gas-phase reaction ScCp2Cl → ScCp2 + Cl by r2SCAN-D4//PBE0-D3(BJ) (remark: not checked against measurements) -> BDE at 298 K 491.7 kJ mol⁻¹
3C-SiC, Ir dopant on a Si site (Ir(Si)), most favourable atomic arrangement for each defect charge by HSE06 hybrid DFT (remark: not checked against measurements) -> relaxation volume in charge state +1 with the Fermi level at the valence band maximum 5.3 Å^3, relaxation volume ΔV_rel of the +1 charge state, Fermi energy at the conduction band edge 4.8 Å^3, strain derivative of the defect formation energy, dE_f/dε, for biaxial tension in the (001) plane, q = +1, EF at the VBM -101 meV/%, slope of defect formation energy vs. tensile strain, uniaxial stress along [110], charge +1, Fermi level at the valence band edge -53 meV/%
perovskite cell of 8 SrTiO3 units with 4 of its strontium atoms replaced by barium, one quasi-random cell, (001) film at -3% biaxial strain, space group P42mc, pseudocubic axes a ≤ b by DFT (PBEsol) (remark: the same calculation in PBEsol on the r2SCAN+rVV10 structure missed its lab check; for one orientation of the dopants) -> clamped-ion permittivity ε∞,a 6.05, ε∞ along b 6.05, electronic (ion-clamped) permittivity along c 5.15
CaF2-type PtAl2 by DFT (PBEsol) (remark: not checked against measurements) -> ρλ at constant λ 8.15 ×10⁻¹⁶ Ω m²
gas-phase DEA reaction TeHF + e⁻ → TeH⁻ + F by r2SCAN-D4//ωB97X-D3(BJ) (remark: not checked against measurements) -> thermochemical threshold at 0 K 1.37 eV
amorphous SiO2 surface with an OH density of 4.1 nm⁻², inhibitor layer of CF3COOH (bound by CF3COOH + OH* → C2O2F3* + H2O), surface cell area 1.45 nm² by r2SCAN+rVV10 (remark: this method missed its lab check on layers' densities and losses; one patch of a glass that a learned potential made; the slab has a lower form) -> saturation coverage θ_sat (filled until no sites remain or further molecules gain over 0.5 eV less than the first) 3.4 molecules per nm²
NHNH(ads) → NHN(ads) + H(ads) on the Rh(211) surface by harmonic transition-state theory on RPBE//rev-vdW-DF2 -> log10 kf(200 °C) in s⁻¹ 4.6, log10 kf(300 °C) in s⁻¹ 6.2, log10 kf(400 °C) in s⁻¹ 7.3, 300 °C reverse rate constant per site at unit coverages, log10(k/s⁻¹) 1.9, log10 of the reaction probability per gas-surface collision at 300 °C 0.0
gas-phase dissociation GaMe2(NSi2H6)⁻ → GaMe2 + NSi2H6⁻ by ωB97M-V//ωB97X-D3(BJ) (remark: not checked against measurements) -> energy of dissociation at 0 K 1.64 eV
ZrO2 glass, one Ar atom by r2SCAN on r2SCAN+rVV10 geometries (remark: not checked against measurements; a learned potential made the glass; in some cells a lower path may be missing, or what the saddle joins is unconfirmed, or the barrier is only a lower bound for its path) -> permeation energy barrier ΔE_perm (top of the easiest pathway through the glass, with the free gas as zero), median value for 5 cells 5.60 eV, activation energy for diffusion, from the most stable site to the top of the easiest path through the glass (median of 5 cells) 4.00 eV
gas-phase electron-impact dissociative ionization e + CHF2CF2 → C2F4⁺ + H + 2e, parent molecule: 1,1,2,2-tetrafluoroethyl radical by ωB97M-V//ωB97X-D3(BJ) (remark: not checked against measurements) -> thermochemical threshold at 0 K 11.85 eV
Ta3N5 glass, one H2O molecule, lowest-energy solute site in one amorphous cell, centred 2.33 Å from the nearest atom of the solute-free host, minimum solute–host separation r(H–N) = 2.20 Å by r2SCAN+rVV10 (remark: not checked against measurements; a learned potential made the glass; for the intact gas, which may also react with the glass) -> incorporation energy relative to the isolated gas species (negative if bound) -0.58 eV, zero-point vibrational energy (ZPVE) correction to the solution energy 0.12 eV
bare Au(111), ordered monolayer of the thiol C6HF5S (R-SH → RS* + ½ H2, R = pentafluorophenyl), 2.75 molecules per nm², 1 per cell by r2SCAN+rVV10 on rev-vdW-DF2 geometries (remark: not checked against measurements; without the herringbone reconstruction) -> work function of the unfunctionalized surface 5.28 eV